Computed values

With SCAN, we obtain for TiTa (Cmmm) (remark: doubtful: it includes the strain energy of another functional's geometry) an energy per atom referenced to the P-6m2 structure of -102.2 meV atom⁻¹.